{"compound": "AsGa3P2", "space_group": "Imm2, no. 44", "method": "DFT (PBEsol)", "lowest optical phonon at the zone centre (negative if imaginary) [cm⁻¹]": 84.18}